Calculated properties

With DFT (r2SCAN), we obtain for Zn3NiY3 in Imm2, no. 44 a worst-axis ρ0λ of 46.4 ×10⁻¹⁶ Ω m² and a current spin polarisation P of -1 %.
With r²SCAN+U, we obtain for FeAg2F6 in P42/mnm, no. 136 a worst-axis ρ0λ of 237 ×10⁻¹⁶ Ω m² and a current spin polarisation P of 100 %.
Calculations on BiAg3Cl7 in Cm, no. 8 with r²SCAN+rVV10 yield a volume of 25.8 Å^3/atom.
Calculations on Ru3Pa2Si in R-3m, no. 166 with DFT (r2SCAN) yield a volume of 17.1 Å^3/atom.